Mn on Al's site in NiAl (space group Pm-3m) was studied in RPBE on r2SCAN geometries (remark: not checked against measurements), where its solution energy (against bulk Mn and bulk Al) equals 0.97 eV. A Mg<sub>Si</sub>-V<sub>C</sub> pair in 4H-SiC (on a hexagonal Si lattice site and a quasi-cubic C lattice site, total spin moment 1 μB in the +1 charge state and 0 μB in the 0 charge state) was studied in DFT-r2SCAN (remark: this method missed its lab check), where its transition level above valence band (+1/0) equals 0.08 eV and its transition level below conduction band (+1/0) equals 2.53 eV. Ca/O co-substituted B1-Al<sub>0.67</sub>Sc<sub>0.33</sub>N (Ca on 8.33% of cation sites, O on 8.33% of anion sites) (zero external stress, random alloy modelled by one Al<sub>28</sub>Sc<sub>16</sub>Ca<sub>4</sub>N<sub>44</sub>O<sub>4</sub> SQS) was studied in DFT-r2SCAN (remark: not checked against measurements), where its lattice constant a equals 4.298 Å. Within r2SCAN-D4//ωB97X-D3(BJ), the gas-phase dissociative ionization e⁻ + FeCpH(CO) → FeCp(CO)⁺ + H + 2 e⁻ (remark: not checked against measurements; a ground state's spin is unsure) is found to have a thermochemical threshold energy at 0 K of 9.80 eV.